Calculated properties

- antiperovskite La<sub>3</sub>AlN: r2SCAN, for the best-conducting or the mean polarisation (remark: above a zero of ε1 at 0.56 eV that is too damped to count) lowest plasmon resonance energy (max-conductivity or avg. polarization) 11.35 eV
- tetragonal TiFePd<sub>6</sub> (space group P4/mmm), (001) face: r2SCAN+rVV10 γ<sub>surf</sub> 2.1 J/m^2
- La2YCo (space group Pnma): r²SCAN spectral width of the hyperbolic region 0.00 eV, C* 2, CIELAB lightness 82.9, CIELAB red–green component -1, CIE b* 2, smallest principal value of ħω_p 1.53 eV
- rhombohedral CuScS<sub>2</sub> (space group R-3m), (0001) face: r²SCAN γ<sub>surf</sub> 0.2 J/m^2
- Heusler Ni<sub>2</sub>TiIn: r²SCAN line resistivity at 8 nm linewidth and 300 K (square cross-section, r2SCAN with any spin-orbit coupling correction) 63.9 μΩ-cm, electron transport relaxation time τ<sub>tr</sub> at 300 K (Drude model, r2SCAN, incl. any SOC correction) 5.7 fs, r2SCAN Ziman electron-phonon resistivity at 77 K, SOC-corrected where applicable 11.18 μΩ-cm, Drude plasma frequency from r2SCAN, SOC-corrected where applicable 3.93 eV, temperature coefficient of the phonon-limited resistivity at 300 K (r2SCAN, with any spin-orbit correction) 0.348 % per K, ρ<sub>max</sub>/ρ<sub>min</sub> over directions (r2SCAN, SOC-corrected where applicable) 1.00
- orthorhombic ThAuAl<sub>2</sub> (space group Cmcm): r²SCAN volume per atom 21 Å3/atom
- ilmenite-type ZnSnO<sub>3</sub> (space group R-3): r2SCAN, without spin-orbit coupling, over all directions electron effective mass 0.23 mₑ
- wurtz-stannite Cu<sub>2</sub>FeSiS<sub>4</sub>: r²SCAN bulk modulus K 85 GPa
- cubic ZnSc<sub>2</sub>S<sub>4</sub> (space group Fd-3m): r²SCAN BTE-calculated LTC along the a axis at 300 K using r2SCAN 9.05 W/mK, b-axis κ<sub>l</sub> at T = 300 K obtained by solving the BTE with the r²SCAN functional 9.05 W/mK, lattice thermal conductivity κ<sub>L</sub> in the c direction at 300 K from the phonon BTE with the r2SCAN functional 9.05 W/mK, phonon mean-free-path at a normalised accumulated thermal conductivity of 0.5 at 300 K (Peierls–Boltzmann equation, r²SCAN) 133.2 nm, lattice contribution to the thermal conductivity at 300 K (directional average, single isotope per element, r2SCAN + BTE) 9.14 W/mK, 4-phonon to total scattering rate ratio for heat-carrying modes (phonon BTE, r2SCAN, 300 K) 5.7 %
- orthorhombic Sr<sub>2</sub>CaPd (space group Pnma): r²SCAN E<sub>f</sub> -0.4 eV atom⁻¹
- orthorhombic Sr<sub>3</sub>As<sub>4</sub> (space group Fdd2), temperature: 900, carriers: holes, doping: 19: r²SCAN longitudinal modulus C<sub>L</sub> as entered in AMSET 74 GPa
- orthorhombic SrCa(CO<sub>3</sub>)<sub>2</sub> (space group Pmc2<sub>1</sub>): Boltzmann equation in r2SCAN wave-like tunneling fraction of the lattice thermal conductivity at 300 K from the Boltzmann transport equation with r2SCAN 29.73 %, κ<sub>L</sub> anisotropy (max/min) at 300 K from the r²SCAN phonon BTE 1.31, worst-direction phonon thermal conductivity k<sub>ph</sub> at 300 K (Boltzmann transport, r2SCAN) 1.23 W/mK, mean phonon Γ/ω at 300 K (r2SCAN BTE) 4.87 %, directionally averaged lattice contribution to the thermal conductivity at 300 K (DFT, r2SCAN) 1.47 W/mK